Computed values

Crystal & Space group & System & Theory & V/N [Å³ per atom] \\
\hline
As3 Pb1 Pd4 Sr2 & P$\bar{4}$m2, tetragonal & biaxially strained by -1.5% in the (110) plane & PBEsol & 20.4 \\